## orthorhombic MnZnTiO4 in Imma, under uniaxial strain of +1.5% in the [001] direction
SevenNet-0 (machine-learned potential) results
mean atomic volume: 11.6 Å³/atom